Computed values

| formula | system | functional | remark | result |
|---|---|---|---|---|
| O-covered Al(110) at a coverage of 26.7 O atoms/nm², starting from the clean surface | reaction H2O(g) → O(surface) + H2(g), surface unit cell of 0.90 nm² | r2SCAN+rVV10 | this method missed its lab check; a rebuilt layer, which a real surface needn't reach | mean reaction energy (from zero up to this coverage) -2.69 eV |
| α-quartz SiO₂(0001) after exchange of 4.9 O/nm² for F at a F:O ratio of 2:1, starting from the bare siloxane termination | reaction O(surface) + F2(g) → 2 F(surface) + 1/2 O2(g), surface unit cell of 1.44 nm² | rev-vdW-DF2//r2SCAN+rVV10 | not checked against measurements; a rebuilt layer, which a real surface needn't reach | mean reaction energy (from zero up to this coverage) -4.56 eV |
| silicon (100) surface, initially bare with p(2×2) buckled dimers, with 6.8 × 10¹⁴ Cl atoms/cm² adsorbed | reaction Cl(g) → Cl(surface), surface unit cell of 1.18 nm² | HSE06//r2SCAN+rVV10 | r2SCAN+rVV10 missed its lab check on metals | mean reaction energy (from zero up to this coverage) -3.97 eV |
| initially bare bixbyite In2O3(111), after replacing 5.1 O per nm² by S | reaction O(surface) + 1/2 S2(g) → S(surface) + 1/2 O2(g), 1.78 nm² cell | HSE06//r2SCAN+rVV10 | not checked against measurements | mean reaction energy (from zero up to this coverage) 0.56 eV |
| initially bare rutile-phase TiO₂(110) with O replaced by Br (2 Br per O) at an areal density of 2.6 O nm⁻² | reaction O(surface) + 2 HBr(g) → 2 Br(surface) + H2O(g), surface unit cell of 1.15 nm² | HSE06//r2SCAN+rVV10 | not checked against measurements; a rebuilt layer, which a real surface needn't reach; sensitive to the slab's thickness | mean reaction energy (from zero up to this coverage) -0.62 eV; mean reaction energy (from 1.7 per nm² up to this coverage) -0.13 eV |
| initially bare W(110), after adsorbing 14.2 Cl per nm² | reaction 1/2 Cl2(g) → Cl(surface), 0.85 nm² cell | rev-vdW-DF2//r2SCAN+rVV10 | r2SCAN+rVV10 missed its lab check; a rebuilt layer, which a real surface needn't reach | mean reaction energy (from zero up to this coverage) -1.97 eV; mean reaction energy (from 10.6 per nm² up to this coverage) -0.61 eV |
| bare RuAl(110) following fluorine adsorption, 16.0 × 10¹⁴ cm⁻² F added | reaction F(g) → F(surface), surface unit cell of 1.00 nm² | r2SCAN+rVV10 | this method missed its lab check; a rebuilt layer, which a real surface needn't reach; r2SCAN+rVV10's magnetism here may be an artefact | mean reaction energy (from zero up to this coverage) -5.14 eV |
| I/NiSi(010) (coverage 0.9 atoms nm⁻², clean starting surface, Pnma cell with b shortest) | reaction I(g) → I(surface), surface unit cell of 1.13 nm² | RPBE//r2SCAN+rVV10 | not checked against measurements; the starting surface has a lower form | mean reaction energy (from zero up to this coverage) -2.26 eV |
| initially bare GaAs(110), after adsorbing 3.0 Cl per nm² | reaction 1/2 Cl2(g) → Cl(surface), 1.35 nm² cell | rev-vdW-DF2//r2SCAN+rVV10 | r2SCAN+rVV10 missed its lab check on metals; a rebuilt layer, which a real surface needn't reach | mean reaction energy (from zero up to this coverage) -1.72 eV; mean reaction energy (from 1.5 per nm² up to this coverage) -1.90 eV |
| F-substituted GaN(0001) (8.6 OH replaced per nm², top Ga initially 75% OH-capped and 25% H₂O-capped) | reaction OH(surface) + 1/2 F2(g) → F(surface) + 1/2 O2(g) + 1/2 H2(g), surface unit cell of 1.05 nm² | r2SCAN+rVV10 | not checked against measurements; the polar slab has an unscreened field; the starting surface has a lower form | mean reaction energy (from zero up to this coverage) -0.53 eV |
| AlN(10-10), bare before modification, with each of 4.3 N per nm² replaced by 3 F | reaction N(surface) + 3 HF(g) → 3 F(surface) + NH3(g), surface unit cell of 0.93 nm² | rev-vdW-DF2//r2SCAN+rVV10 | not checked against measurements; a rebuilt layer, which a real surface needn't reach | mean reaction energy (from zero up to this coverage) -5.22 eV; mean reaction energy (from 3.2 per nm² up to this coverage) -3.77 eV |
| 2×1-reconstructed Si₀.₅Ge₀.₅(100) surface, one H per dimer atom, after 0.8 H per square nanometre are replaced by Br | reaction H(surface) + HBr(g) → Br(surface) + H2(g), surface unit cell of 1.23 nm² | RPBE//r2SCAN+rVV10 | r2SCAN+rVV10 missed its lab check on metals; one random arrangement of the alloy | mean reaction energy (from zero up to this coverage) -0.69 eV |
| originally adsorbate-free Ge(100) with buckled dimer rows in p(2×2) order, with 4.7 HF nm⁻² added by adsorption | reaction HF(g) → HF(surface, split or whole), surface unit cell of 1.28 nm² | rev-vdW-DF2//r2SCAN+rVV10 | r2SCAN+rVV10 missed its lab check on metals; a rebuilt layer, which a real surface needn't reach | mean reaction energy (from zero up to this coverage) -1.06 eV; mean reaction energy (from 3.1 per nm² up to this coverage) -0.64 eV |
| rearranged configuration of the OH-covered amorphous InGaZnO₄ surface after exchange of 5.2 OH groups per nm² for F | reaction OH(surface) + 1/2 F2(g) → F(surface) + 1/2 O2(g) + 1/2 H2(g), surface unit cell of 1.16 nm² | RPBE//r2SCAN+rVV10 | not checked against measurements; one patch of a glass that a learned potential made | mean reaction energy (from zero up to this coverage) -0.61 eV |
| Cl-covered Ag(111) at a coverage of 10.4 Cl atoms/nm², starting from the clean surface | reaction HCl(g) → Cl(surface) + 1/2 H2(g), surface unit cell of 0.86 nm² | RPBE//r2SCAN+rVV10 | r2SCAN+rVV10 missed its lab check; a rebuilt layer, which a real surface needn't reach | mean reaction energy (from zero up to this coverage) -0.03 eV |
| rearranged form of bare β-Ga2O3(010), after adsorbing 15.3 HF per nm² | reaction HF(g) → HF(surface, split or whole), 1.37 nm² cell | r2SCAN+rVV10 | not checked against measurements; a rebuilt layer, which a real surface needn't reach | mean reaction energy (from zero up to this coverage) -1.46 eV; mean reaction energy (from 10.2 per nm² up to this coverage) -0.84 eV |